When the overall reaction Mo(PF3)6 (g) + 2SiCl4 (g) + 4H2 (g) → MoSi2 (s) + 6PF3 (g) + 8HCl (g) is calculated with optB88-vdW//rev-vdW-DF2 (remark: this method missed its lab check, putting depositions too far uphill), the electronic reaction energy is 8.30 eV, the reaction free energy with each gas at 1 bar (200 °C) is 2.31 eV, the reaction free energy with each gas at 1 bar (300 °C) is 1.14 eV and the reaction free energy with each gas at 1 bar (400 °C) is 0.00 eV. We ran r2SCAN+rVV10 on the band of the C-H stretch of CH bonded to two C and Mg (5 modes per cell) at the reacting site after the step O-SiMe3* + MgCp2 → O-Mg(C5H5)* + Si(C5H5)Me3 (earlier: SiMe3(NMe2) binds at O-H and loses NMe2 as HNMe2) on α-cristobalite SiO2(101) with 4.9 single silanols per nm² (1.6 nm² cell) (remark: such values missed their lab check in r2SCAN+rVV10; the product may have lower forms) and found that its harmonic wavenumber (intensity-weighted mean) is 3196 cm-1, its anharmonic wavenumber (Morse estimate) is 3071 cm-1 and its harmonic wavenumber with D in place of H is 2364 cm-1. When Si2H6* → SiH3SiH2* + H* on O-precovered, Si-terminated Mo3Si(110) (17.0 O/nm²) (1.35 nm² surface supercell) is calculated with rev-vdW-DF2 (remark: this method missed its lab check on clean surfaces' barriers; the layer has a lower arrangement that the search missed; the barrier may be too high, as the path starts above the reactants' lowest state; the surface itself rearranges; counts from the reactant's rearranged layer; the top may be too high, as its layer is in a higher form than the reactant's; the search may have missed a lower arrangement of the layer; may include a further rebuilding of the surface), the energy of the transition state relative to the gas-phase reactant is 3.68 eV. When Au on the Al site (Au_Al) in AlN (charge -1, spin 1/2, about C3v symmetry, nucleus: N with 3 Al at 1.86 Å and 1 Au at 2.15 Å, 2.15 Å from the atom with the most spin) is calculated with DFT-HSE06, the principal ¹⁴N hyperfine value (smallest in size) is 5.97 MHz, the principal ¹⁴N hyperfine value (middle in size) is 5.97 MHz, the principal ¹⁴N hyperfine value (largest in size) is 51.8 MHz and the core-polarization part of the isotropic ¹⁴N hyperfine coupling is -15.1 MHz.